First-principles data

Within r2SCAN, Ba4Cd4Ge19 (space group I-43m) is found to have a density ρ of 5.95 g/cc, a formation energy ΔE_cp relative to the most competing phases of 70 meV/atom and an E_coh of 3.42 eV per atom.